Simulation summary

formula, space group, system, method, result
hexagonal vanadium(III) nitride, "P-6m2, #187", "vacancy-mediated iron diffusion, V-site substitutional–vacancy pair, vacancy also on the V site", DFT-r2SCAN, Bader charge of Fe (in the lowest state) 1.08 e; magnetic moment of Fe (in the lowest state) 2.88 μB; relaxation volume (in the lowest state) -1.5 Å³; shortest Fe-N distance (in the lowest state) 2.07 Å; shortest Fe-V distance (in the lowest state) 2.61 Å
tetragonal Ta4N3, "I4/mmm, #139", "Fe_{i}, vacancy-ordered rock-salt structure", DFT-r2SCAN, Bader charge of Fe -1.35 e; magnetic moment of Fe 0 μB; relaxation volume 11.4 Å³; shortest Fe-Ta distance 2.19 Å
hexagonal tantalum diboride, "P6/mmm, #191", Fe_{B}, DFT-r2SCAN, Bader charge of Fe -0.78 e; magnetic moment of Fe 0 μB; relaxation volume 7.4 Å³; shortest Fe-B distance 1.88 Å
cubic nickel disilicide, "Fm-3m, #225", Fe_{Ni}, DFT-r2SCAN, Bader charge of Fe -0.80 e; magnetic moment of Fe 0 μB; shortest Fe-Si distance 2.30 Å